HSE06 on r²SCAN geometries run on low-density amorphous InGaZnO₄ (4.75 g/cm³), O atom (bonded to 1 In, 1 Ga and 1 Zn at 1.86 to 2.02 Å), pristine, quenched model 7 (remark: such values missed their lab check; a learned potential made the glass) finished: C_Q(¹⁷O) = 5.36 MHz